Simulation summary

[rev-vdW-DF2] solid Bi(OtBu)3, crystalline molecular solid of P63 symmetry, 6 formula units per primitive unit cell: mean distance between bonded bismuth and oxygen atoms = 2.125 angstrom, min. intermol. C-H dist. = 2.62 angstrom, nearest H–H distance between neighbouring molecules = 2.22 angstrom, nearest C–C distance between neighbouring molecules = 3.63 angstrom, nearest Bi–Bi distance between neighbouring molecules = 4.06 angstrom